DFT results

hexagonal vanadium ruthenium boride (VRuB) (P-62m) was studied in r2SCAN, where its real part of the dielectric function at 633 nm equals 21 and its imaginary part of the dielectric function at 633 nm equals 29.
Within r2SCAN, trigonal chromic sulfide (Cr2S3) (P-31c) is found to have a ⟨q_Bader⟩(Cr) of 1.41 e and a ⟨q_Bader⟩(S) of -0.94 e.
L12 titanium trialuminide was studied in r2SCAN, where its incompressibility equals 116 GPa. In the lab, TiAl3 (tI8, I4/mmm) shows a bulk modulus of 105.6 GPa (polycrystal, average of single-crystal constants).
monoclinic magnesium zirconium niobium nitride (Mg3Zr2NbN6) (C2/m) was studied in r2SCAN, where its L* value equals 54, its a* equals 1, its CIELAB b* equals -16 and its C* (CIELAB color) equals 16.
Within r2SCAN, PdAuTeO6 (C2/c) is found to have an incompressibility of 119 GPa.
Within r2SCAN+rVV10 shifted to the HSE06 gap, tetragonal CaRbBrCl2 (P4/mmm) is found to have a direct absorption edge (α = 1 μm⁻¹) of 6.24 eV, a calculated optical absorption onset relative to Eg of 0.31 eV, a direct absorption edge (α = 10 μm⁻¹) of 6.78 eV, an optical absorption coefficient for vertical transitions at a wavelength of 589 nm of 0.00 per μm and a photovoltaic efficiency limit of a 0.5 μm film from direct optical transitions of 0.0 %.
Within r2SCAN, orthorhombic Y-Co-Ag compound Y2Co2Ag (Cmmm) is found to have an average volume of yttrium atoms by Bader partitioning of 16.4 Å^3, an average volume of cobalt atoms by Bader partitioning of 18.9 Å^3 and an average volume of silver atoms by Bader partitioning of 29.8 Å^3.
tetragonal Mn-Co-Ga-Al compound Mn2Co4GaAl (P4/mmm) was studied in r2SCAN, where its ΔEf equals -0.3 eV per atom.